Compound; System; Method; Remark; Result
reaction Al(CH3CH(CH2)CH3)3* → Al(CH3CH(CH2)CH3)2* + CH3CH(CH2)CH3* on Al-terminated θ-CuAl2(001) precovered with 1.6 dmap per nm²; 1.83 nm² cell, dmap: 1-dimethylamino-2-propoxide; r²SCAN+rVV10//rev-vdW-DF2; "the same calculation in rev-vdW-DF2 missed its lab check on clean surfaces' barriers; the layer rearranges into a higher form than its reference, and a lower one may exist; an adsorbed state may be short-lived; it may split as it lands; the surface itself rearranges"; forward barrier E_a,fwd, referenced to the adsorbed reactant 0.37 eV
the reaction SiH2I2* → SiH2I* + I* on Si-terminated NiSi2(111) precovered with 15.6 Ni per nm²; 1.15 nm² cell; r²SCAN+rVV10//rev-vdW-DF2; "the same calculation in rev-vdW-DF2 missed its lab check on clean surfaces' barriers; an adsorbed state may be short-lived; it may split as it lands"; forward barrier E_a,fwd, referenced to the adsorbed reactant 0.02 eV
the reaction CH3CNH* → CH2CNH* + H* on Pt(111); -; RPBE//rev-vdW-DF2; -; forward barrier E_a,fwd, referenced to the adsorbed reactant 1.62 eV
reaction Rh(acac)(cod)* → Rh(acac)* + cod* on Rh(211) precovered with 11.2 H per nm²; 1.78 nm² cell, acac: acetylacetonate, cod: 1,5-cyclooctadiene; optB88-vdW//rev-vdW-DF2; "the same calculation in rev-vdW-DF2 missed its lab check on clean surfaces' barriers; a lower path may have been missed; only an estimate, as no saddle converged"; "forward barrier E_a,fwd, referenced to the adsorbed reactant 0.75 eV; TS energy vs. gas-phase reactant -1.31 eV"
reaction Ru(PhEt)(chd)* → Ru(chd)* + PhEt* on Ru(0001) precovered with 3.8 NH per nm²; 1.59 nm² cell, PhEt: ethylbenzene, chd: 1,3-cyclohexadiene; RPBE//rev-vdW-DF2; the reactant is unbound in this method, so this means little; forward barrier E_a,fwd, referenced to the adsorbed reactant 1.30 eV
reaction Al(N(CH3)2)2* → Al(N(CH3)2)* + N(CH3)2* on Al-terminated D023-ZrAl3(110); -; r²SCAN+rVV10//rev-vdW-DF2; the same calculation in rev-vdW-DF2 missed its lab check; forward barrier E_a,fwd, referenced to the adsorbed reactant 0.99 eV
formation of cyclo[CCCH2CH2CCCH2CH]* and H* from cyclo[CCCH2CH2CCHCH2CH]* on the Ir(100) facet; -; rev-vdW-DF2; this method missed its lab check; forward barrier E_a,fwd, referenced to the adsorbed reactant 0.18 eV
Si2Cl6(ads) → SiCl2SiCl3(ads) + Cl(ads) on Si-terminated C54-TiSi2(111), Cl-precovered at 8.8 nm⁻²; in-plane cell area 1.36 nm²; rev-vdW-DF2; "this method missed its lab check on clean surfaces' barriers; the surface itself rearranges; the layer rearranges into a lower form than its reference; the layer has a lower arrangement that the search missed; counts from the reactant's rearranged layer; the search may have missed a lower arrangement of the layer; may include a further rebuilding of the surface"; forward barrier E_a,fwd, referenced to the adsorbed reactant 1.86 eV
elementary step Si3H8* → SiH3SiHSiH3* + H* on CoSi2(111) (Si termination) with N,N'-diisopropylacetamidinate pre-adsorbed at 1.3 per nm²; 1.49 nm² cell, iPr-amd: N,N'-diisopropylacetamidinate; optB88-vdW//rev-vdW-DF2; the same calculation in rev-vdW-DF2 missed its lab check on clean surfaces' barriers; "forward barrier E_a,fwd, referenced to the adsorbed reactant 0.77 eV; TS energy vs. gas-phase reactant 0.21 eV"
surface reaction SiH2I2_ad → SiHI2_ad + H_ad on Si-terminated WSi2(112) (tetragonal phase) in the presence of 6.4 coadsorbed Br per nm²; in-plane cell area 1.24 nm²; r²SCAN+rVV10//rev-vdW-DF2; "the same calculation in rev-vdW-DF2 missed its lab check on clean surfaces' barriers; the surface itself rearranges; the layer has a lower arrangement that the search missed; the layer rearranges into a higher form than its reference, and a lower one may exist"; forward barrier E_a,fwd, referenced to the adsorbed reactant 1.87 eV
reaction Co(CO)3(NO)* → Co(CO)3* + NO* on the Co/Si termination of CoSi(100) precovered by H at 12.8 per nm²; in-plane cell area 1.17 nm²; r²SCAN+rVV10//rev-vdW-DF2; "the same calculation in rev-vdW-DF2 missed its lab check on clean surfaces' barriers; the layer rearranges into a higher form than its reference, and a lower one may exist; an adsorbed state may be short-lived; it may split as it lands; only an estimate, as no saddle converged; the slab's lower magnetic state isn't used; further bonds break past the saddle"; forward barrier E_a,fwd, referenced to the adsorbed reactant 0.96 eV
dissociation of adsorbed RuF5 into RuF4* and F* on the Ru/Si-terminated (110) surface of CsCl-type RuSi at a Cl precoverage of 6.2 nm⁻²; in-plane cell area 0.97 nm²; optB88-vdW//rev-vdW-DF2; "the same calculation in rev-vdW-DF2 missed its lab check on clean surfaces' barriers; the surface itself rearranges; an adsorbed state may be short-lived; the saddle has no imaginary mode on a rigid slab; the search may have missed a lower arrangement of the layer"; forward barrier E_a,fwd, referenced to the adsorbed reactant 0.04 eV
reaction Cu(iPr-amd)* → Cu* + iPr-amd* on Al/Cu-terminated η2-CuAl(001) (axes b < c < a); iPr-amd: N,N'-diisopropylacetamidinate; optB88-vdW//rev-vdW-DF2; the same calculation in rev-vdW-DF2 missed its lab check; "forward barrier E_a,fwd, referenced to the adsorbed reactant 0.73 eV; TS energy vs. gas-phase reactant -3.71 eV"
Si3H8(ads) → SiH3SiH2SiH2(ads) + H(ads) on iPr-amd-precovered (1.3 nm⁻²) Ni/Si-terminated NiSi(111); 1.54 nm² cell, iPr-amd: N,N'-diisopropylacetamidinate; rev-vdW-DF2; "this method missed its lab check on clean surfaces' barriers; an adsorbed state may be short-lived; only a state on top of the layer, and a chemisorbed one may have been missed; it may split as it lands; getting through the layer probably has a higher barrier"; forward barrier E_a,fwd, referenced to the adsorbed reactant 0.09 eV
reaction Mo(CH2CHCH2)Cp(CO)2* → Mo(CH2CHCH2)Cp(CO)* + CO* on Mo(110) precovered with 4.6 O per nm²; in-plane cell area 1.75 nm²; rev-vdW-DF2; this method missed its lab check on clean surfaces' barriers; forward barrier E_a,fwd, referenced to the adsorbed reactant 0.38 eV
reaction Sc(MeCp)3* → Sc(cyclo[C(CH2)CHCHCHCH])(MeCp)2* + H* on Al/Sc-terminated Al3Sc(111) precovered with 15.3 Al per nm²; in-plane cell area 2.03 nm²; r²SCAN+rVV10//rev-vdW-DF2; "the same calculation in rev-vdW-DF2 missed its lab check on clean surfaces' barriers; the surface itself rearranges"; "forward barrier E_a,fwd, referenced to the adsorbed reactant 1.14 eV; TS energy vs. gas-phase reactant -0.14 eV"
dissociation of adsorbed CH2N into adsorbed CH2 and N on the Al/Ru-terminated RuAl(110) surface; -; rev-vdW-DF2; this method missed its lab check; forward barrier E_a,fwd, referenced to the adsorbed reactant 1.70 eV
reaction Mo(Cp)* → Mo(cyclo[CCHCHCHCH])* + H* on Mo/Si-terminated tetragonal MoSi2(110); -; rev-vdW-DF2; this method missed its lab check; forward barrier E_a,fwd, referenced to the adsorbed reactant 0.77 eV
reaction Al(dmap)Cl* → Al(dmap)* + Cl* on Al-terminated NiAl(100); dmap: 1-dimethylamino-2-propoxide; optB88-vdW//rev-vdW-DF2; the same calculation in rev-vdW-DF2 missed its lab check; forward barrier E_a,fwd, referenced to the adsorbed reactant 0.11 eV
the reaction HCl* → Cl* + H* on Si-terminated NbSi2(10-12) precovered with 5.2 Cl per nm²; 1.53 nm² cell; rev-vdW-DF2; this method missed its lab check on clean surfaces' barriers; "forward barrier E_a,fwd, referenced to the adsorbed reactant 0.30 eV; activation energy of the reverse reaction from the separately adsorbed products 1.32 eV"
dissociation of adsorbed SiH2Cl2 into adsorbed SiH2Cl and Cl on the Mo-covered, Si-terminated Mo3Si(110) surface (17.7 Mo nm⁻²); in-plane cell area 1.35 nm²; rev-vdW-DF2; "this method missed its lab check on clean surfaces' barriers; an adsorbed state may be short-lived; it may split as it lands; a reactant or product has no intact minimum; further bonds break past the saddle"; forward barrier E_a,fwd, referenced to the adsorbed reactant 0.03 eV
surface reaction Si2H6* → SiH3SiH2* + H* over IrSi(011), Si-terminated, axes b < a < c, with a preadsorbed F density of 5.1 per nm²; in-plane cell area 1.57 nm²; rev-vdW-DF2; "this method missed its lab check on clean surfaces' barriers; an adsorbed state may be short-lived; it may split as it lands"; forward barrier E_a,fwd, referenced to the adsorbed reactant 0.09 eV
Ta(CH3)Cl* + NH* formation from Ta(CH3)(NH)Cl* on the (10-11) plane of ε-TaN with a terminating N layer; -; r²SCAN+rVV10//rev-vdW-DF2; "the same calculation in rev-vdW-DF2 missed its lab check; the saddle has no imaginary mode on a rigid slab"; forward barrier E_a,fwd, referenced to the adsorbed reactant 1.05 eV
dissociation of adsorbed SiH2Cl2 into adsorbed SiHCl2 and H on the Cl-covered, Si-terminated TaSi2(10-12) surface (9.2 Cl nm⁻²); in-plane cell area 1.53 nm²; optB88-vdW//rev-vdW-DF2; "the same calculation in rev-vdW-DF2 missed its lab check on clean surfaces' barriers; the surface itself rearranges; the layer rearranges into a lower form than its reference; it may split as it lands; the layer has a lower arrangement that the search missed; the barrier may be too high, as the path starts above the reactants' lowest state; counts from the reactant's rearranged layer; the top may be too high, as its layer is in a higher form than the reactant's; may include a further rebuilding of the surface; the layer is metastable"; forward barrier E_a,fwd, referenced to the adsorbed reactant 2.52 eV
elementary step cyclo[C(CH3)(SiH3)CHCHCHCH]* → (MeCp)* + SiH3* on Si-terminated (021) ZrSi2 in the c < a < b axis convention; -; RPBE//rev-vdW-DF2; the reactant is unbound in this method, so this means little; forward barrier E_a,fwd, referenced to the adsorbed reactant 0.63 eV
the reaction SiHCl3* → SiHCl2* + Cl* on Ni-terminated δ-Ni2Si(100) (axes b < a < c) precovered with 22.9 Ni per nm²; 1.05 nm² cell; optB88-vdW//rev-vdW-DF2; "the same calculation in rev-vdW-DF2 missed its lab check on clean surfaces' barriers; an adsorbed state may be short-lived; it may split as it lands; the saddle is mainly another motion than the bond's breaking"; forward barrier E_a,fwd, referenced to the adsorbed reactant 0.20 eV
*C2H6 → *C2H5 + *H over W(110); -; rev-vdW-DF2; this method missed its lab check; "forward barrier E_a,fwd, referenced to the adsorbed reactant 0.62 eV; TS energy vs. gas-phase reactant 0.37 eV"
reaction CH* → C* + H* on Sc/Si-terminated ScSi(010) (axes c < a < b); -; r²SCAN+rVV10//rev-vdW-DF2; the same calculation in rev-vdW-DF2 missed its lab check; forward barrier E_a,fwd, referenced to the adsorbed reactant 1.33 eV
reaction HfH(NH2)CpCl* → Hf(NH2)CpCl* + H* on Hf/N-terminated HfN(100); -; RPBE//rev-vdW-DF2; -; forward barrier E_a,fwd, referenced to the adsorbed reactant 0.96 eV
the reaction SiHCl2* → SiCl2* + H* on Si-terminated HfSi(210) (axes b < c < a); -; rev-vdW-DF2; this method missed its lab check; forward barrier E_a,fwd, referenced to the adsorbed reactant 0.62 eV
reaction C6H6* → cyclo[CCHCHCHCHCH]* + H* on Si/Ti-terminated Ti5Si3(0001); -; r²SCAN+rVV10//rev-vdW-DF2; "the same calculation in rev-vdW-DF2 missed its lab check; run without spin, with rev-vdW-DF2's change with spin added; the program warned about an electronic state"; "forward barrier E_a,fwd, referenced to the adsorbed reactant 1.08 eV; TS energy vs. gas-phase reactant -0.98 eV"
Ni(CO)4* dissociation to Ni(CO)3* + CO* on Ni2Al3(10-11)-Al; -; optB88-vdW//rev-vdW-DF2; the same calculation in rev-vdW-DF2 missed its lab check; "forward barrier E_a,fwd, referenced to the adsorbed reactant 0.26 eV; TS energy vs. gas-phase reactant -2.08 eV"